First-principles data

crystal & symmetry & functional & modulus of elasticity in shear [GPa] & Young's modulus of elasticity [GPa] & experiment \\
\hline
B$_2$O$_3$ (diboron trioxide) & C2, monoclinic & r²SCAN+rVV10 & 47 & 109 & B2O3 (amorphous): shear modulus = 7 GPa; B2O3 (amorphous, glass): Young's modulus = 17.4 GPa (ultrasonic) \\